Task: estimate the a mean-field microkinetic model on RPBE//rev-vdW-DF2 (worse than guessing on published processes) result for thermal ALD of Rh films on a Rh(111) substrate by alternating pulses of (EtCp)Rh(CHD) and O2 (doses: 10 Pa for 2 s then 100 Pa for 10 s, with 5 s purges, chd: 1,3-cyclohexadiene) (remark: this model missed its lab check; the model has no sink for the precursor's carbon, so any that stays limits growth; etching; that may be false, as this functional puts deposition too far uphill; the outcome rests on a by-product's vapour pressure, which is very unsure; etching may be this functional's error).
Answer: net growth per cycle (GPC) of Rh at 400 °C -1.5 atoms/nm²